Task: estimate the r2SCAN+rVV10 result for HfZr₃Pt₂N₂ (space group P3m1).
Answer: density of states within about 0.2 eV of the Fermi level 0.706 states/eV per atom

Q: What does r²SCAN give for Zn6InSn (space group P-6m2) (remark: doubtful)?
A: The density of states within about 0.2 eV of the Fermi level is 0.326 states/eV per atom.